Calculated properties

MS0 gives CSi5 in C222 (+1.5% biaxial strain in the (010) plane) a strain energy per atom of 5.487 meV atom⁻¹ and a ⟨σ∥⟩ (tension positive) of 3.541 GPa. PET-MAD-S 1.6 (machine-learned potential) predicts that bismuth dioxide (BiO₂) in C2/c ((001)-plane biaxial strain: +3%) has a strain energy per atom of 12.33 meV atom⁻¹ and a ⟨σ∥⟩ (tension positive) of 4.500 GPa. r2SCAN gives In2Al5Sb6As in R3m (-1.5% biaxial strain in the (0001) plane) a strain energy per atom of 5.035 meV atom⁻¹ and a ⟨σ∥⟩ (tension positive) of -1.819 GPa. rigid-ion Morse (force field) predicts that rock-salt CoO in Fm-3m (+0.8% biaxial strain in the (110) plane) (remark: not the ground state) has a strain energy per atom of 1.220 meV atom⁻¹ and a ⟨σ∥⟩ (tension positive) of 2.534 GPa. MACE-MPA-0 (machine-learned potential) predicts that Zr2MnIr2CuAl2 in Fmm2 (+1.5% biaxial strain in the (100) plane) has a strain energy per atom of 5.051 meV atom⁻¹ and a ⟨σ∥⟩ (tension positive) of 3.321 GPa. SevenNet-l3i5 (machine-learned potential) gives the Fe-Co-Pt compound Fe₉CoPt₂ in C2/m ((001)-plane biaxial strain: +1.5%) a strain energy per atom of 4.688 meV atom⁻¹ and a ⟨σ∥⟩ (tension positive) of 3.787 GPa. PBEsol gives Hg₃Zn₃S₄Se₂ in P3m1 (uniaxially strained by -0.75% along [11-20]) a strain energy per atom of 0.257 meV atom⁻¹ and an axial stress under uniaxial loading (tensile positive) of -0.399 GPa. MACE-MPA-0 (machine-learned potential) predicts that 2H-cuprous chromite (ε_biax = +1.5% in the (0001) plane, all other strains zero) has a strain energy per atom of 4.248 meV atom⁻¹ and a ⟨σ∥⟩ (tension positive) of 3.819 GPa. HSE06 predicts that Ga₄SnSb₂Te in Fmm2 (ε_biax = +2.4% in the (001) plane, all other strains zero) has a strain energy per atom of 12.85 meV atom⁻¹ and a ⟨σ∥⟩ (tension positive) of 2.263 GPa. r2SCAN predicts that Mg3P2 in C2/m (-2.4% biaxial strain in the (001) plane, other dimensions held) has a strain energy per atom of 11.85 meV atom⁻¹ and a ⟨σ∥⟩ (tension positive) of -4.158 GPa. r2SCAN gives ScIn3AlN5 in Imm2 (+3% biaxial strain in the (001) plane, other dimensions held) a strain energy per atom of 24.48 meV atom⁻¹ and a ⟨σ∥⟩ (tension positive) of 8.733 GPa. HSE06 gives FePt3 in I4/mmm (+1.5% biaxial strain in the (001) plane) (remark: doubtful) a strain energy per atom of 5.517 meV atom⁻¹ and a ⟨σ∥⟩ (tension positive) of 3.933 GPa. MACE-MPA-0 (machine-learned potential) predicts that trimanganese silicide (Mn₃Si) in Fm-3m (uniaxially strained by -1% along [111]) has a strain energy per atom of 1.027 meV atom⁻¹ and an axial stress under uniaxial loading (tensile positive) of -3.059 GPa. SevenNet-l3i5 (machine-learned potential) predicts that the manganese aluminum titanium oxide MnAl₂TiO₆ in R3 (ε_biax = +1% in the (0001) plane, all other strains zero) (remark: not the ground state) has a strain energy per atom of 3.046 meV atom⁻¹ and a ⟨σ∥⟩ (tension positive) of 4.858 GPa. PET-MAD-S 1.6+D3(BJ) (machine-learned potential) predicts that Sr8SnPbO12 in R-3 (+2% uniaxial strain along [11-20]) has a strain energy per atom of 2.013 meV atom⁻¹ and an axial stress under uniaxial loading (tensile positive) of 2.063 GPa. SevenNet-l3i5 (machine-learned potential) predicts that La4PdAg3 in Pmm2 (-0.75% biaxial strain in the (001) plane) has a strain energy per atom of 0.423 meV atom⁻¹ and a ⟨σ∥⟩ (tension positive) of -0.326 GPa. r2SCAN gives WTiSn2Se8 in C2/m (+1% biaxial strain in the (001) plane, other dimensions held) a strain energy per atom of 1.060 meV atom⁻¹ and a ⟨σ∥⟩ (tension positive) of 0.708 GPa. r2SCAN predicts that Au in Fm-3m (+2.4% uniaxial strain along [110]) (remark: doubtful: the k-mesh, or the interpolation on it, may be too coarse) has a strain energy per atom of -1.708 meV atom⁻¹ and an axial stress under uniaxial loading (tensile positive) of -0.380 GPa. LDA predicts that a two-dimensional structure of zinc chloride (ZnCl₂) (strained +1.5% along both in-plane axes) has a strain energy per atom of 3.251 meV atom⁻¹ and a mean in-plane stress (σxx + σyy)/2 (negative in compression) of 0.958 N/m. PBEsol gives the ruthenium germanide Ru₂Ge₃ in R-3c ((10-10)-plane biaxial strain: +1%) a strain energy per atom of 2.523 meV atom⁻¹ and a ⟨σ∥⟩ (tension positive) of 2.508 GPa. TM predicts that ordered Mg₀.₅Hg₀.₅PbAs₂ in I-4 ((001)-plane biaxial strain: +0.5%) has a strain energy per atom of 0.210 meV atom⁻¹ and a ⟨σ∥⟩ (tension positive) of 0.231 GPa. PBEsol gives the lead tin mercury telluride Pb₂Sn₃HgTe₆ in C2/m (uniaxially strained by -1.6% along [010]) (remark: doubtful) a strain energy per atom of 1.351 meV atom⁻¹. MACE-MPA-0 (machine-learned potential) gives the tin gallium sulfide SnGa₄S₇ in Pc ((001)-plane biaxial strain: +2%) a strain energy per atom of 4.233 meV atom⁻¹ and a ⟨σ∥⟩ (tension positive) of 1.309 GPa. HSE06 predicts that triiron boride (Fe₃B) in Pnma (uniaxially strained by +1.5% along [001]) (remark: doubtful) has a strain energy per atom of 1.507 meV atom⁻¹ and an axial stress under uniaxial loading (tensile positive) of 2.087 GPa.